First-principles data

## WMoRh₂Co₄ (No. 38), rhenium substitutional on molybdenum, 1 out of 4
HSEsol results
density of states within about 0.4 eV of the Fermi level: 0.392 states/eV per atom
spin polarisation near the Fermi level: 9.65 %
net spin moment of the cell: 18.6 μB
largest spin moment on one atom: 1.657 μB

## Hf₂MnRh (No. 123), copper substitutional on manganese, 1 out of 8
r2SCAN results
density of states within about 0.4 eV of the Fermi level: 0.423 states/eV per atom

## LaPd (No. 62)
r2SCAN results
density of states within about 0.4 eV of the Fermi level: 0.726 states/eV per atom

## Ba₂Sr₃Al₅Sn (No. 187), cadmium substitutional on aluminum (3-fold site), 1 out of 20
r2SCAN+SOC results
remark: doubtful
density of states within about 0.4 eV of the Fermi level: 0.345 states/eV per atom

## Ca₄InSb (No. 123), neutral antimony on the calcium site, 24-site supercell
PBEsol results
density of states within about 0.4 eV of the Fermi level: 0.474 states/eV per atom

## CaMg6Y (P-6m2)
r2SCAN-L results
density of states within about 0.4 eV of the Fermi level: 0.685 states/eV per atom

## Mg₅Pd₄In₄ (No. 2), neutral boron interstitial, 26-site supercell
HSE06 results
density of states within about 0.4 eV of the Fermi level: 0.263 states/eV per atom

## PdIn6 (P4/mmm)
PBEsol results
density of states within about 0.4 eV of the Fermi level: 0.454 states/eV per atom

## RhPt₄Pd₇ (No. 164), zinc substitutional on palladium (site 4 of 4), doped with 14.3% zinc
HSE06 results
density of states within about 0.4 eV of the Fermi level: 0.940 states/eV per atom

## Sr₂CaPt₇Si₂ (No. 12), potassium substitutional on strontium, 1 out of 6
HSE12 results
density of states within about 0.4 eV of the Fermi level: 0.248 states/eV per atom

## UNiB4 (I4/mmm), P substituting for B (3-fold site), 1 in 32
vdW-DF2 results
density of states within about 0.4 eV of the Fermi level: 0.905 states/eV per atom
spin polarisation near the Fermi level: 37.12 %
net spin moment of the cell: 11.54 μB
largest spin moment on one atom: 1.432 μB

## Sc₃HfC₂Sb₂ (No. 156), lutetium substitutional on scandium (site 2 of 3), 1 out of 12
r2SCAN+SOC results
density of states within about 0.4 eV of the Fermi level: 0.430 states/eV per atom

## ordered Mo₁.₅W₀.₅Sb₃ (No. 8)
r2SCAN results
density of states within about 0.4 eV of the Fermi level: 0.449 states/eV per atom
energy of mixing from Mo2Sb3 and W2Sb3 in the C2/m structure: 0.833 meV/atom

## SrCuNiP₂ (No. 119), cobalt substitutional on nickel, 1 out of 5
LDA results
density of states within about 0.4 eV of the Fermi level: 0.395 states/eV per atom

## BaCuGa₂ (No. 63)
r2SCAN results
density of states within about 0.4 eV of the Fermi level: 0.408 states/eV per atom
shear modulus (Hill average): 27.14 GPa
Young's modulus (Hill average): 69.40 GPa
Poisson's ratio (Hill average): 0.279
longitudinal speed of sound in a polycrystal: 3.781 km/s
transverse speed of sound in a polycrystal: 2.094 km/s

## NbPdGe (P-62m), neutral Pd-on-Ge antisite (next to 6 Nb and 3 Pd), 27-atom cell
r2SCAN+SOC results
density of states within about 0.4 eV of the Fermi level: 0.663 states/eV per atom

## RhCo7 (Fm-3m), Mn substituting for Rh, 1 in 4
PBEsol results
density of states within about 0.4 eV of the Fermi level: 1.295 states/eV per atom
spin polarisation near the Fermi level: -39.49 %

## SrAuSi (No. 187), lead substitutional on silicon, 1 out of 8
r2SCAN+SOC results
density of states within about 0.4 eV of the Fermi level: 0.473 states/eV per atom

## TiAl₂ (No. 65), silver substitutional on aluminum (site 1 of 3), 1 out of 24
r2SCAN results
density of states within about 0.4 eV of the Fermi level: 0.466 states/eV per atom

## RuWO₅ (No. 38), nitrogen substitutional on oxygen (next to 1 Ru and 2 W), -0.75% biaxial strain in the (100) plane (indexed on the ordered cell), 5% N doping
PBEsol results
density of states within about 0.4 eV of the Fermi level: 0.315 states/eV per atom

## Ba₂Pb₂Ta₃NbO₁₂ (No. 107)
r2SCAN results
density of states within about 0.4 eV of the Fermi level: 0.324 states/eV per atom
energy of mixing from BaPbTa2O6 and BaPbNb2O6 in the P4/mmm structure: -6.319 meV/atom

## Ca₂Pt₃NiGe₄ (No. 115), neutral nickel on the platinum site (5-fold site), 30-site supercell
v2-sregTM results
density of states within about 0.4 eV of the Fermi level: 0.510 states/eV per atom

## Sr2Pt5Ag5 (Pmmm), Au substituting for Pt (next to 5 Ag and 3 Pt), 1 in 10
r2SCAN+rVV10 results
density of states within about 0.4 eV of the Fermi level: 0.337 states/eV per atom

## Y₈ZnTe₄Se₃ (No. 166), neutral tellurium self-interstitial, 32-site supercell
HSE06 results
density of states within about 0.4 eV of the Fermi level: 0.386 states/eV per atom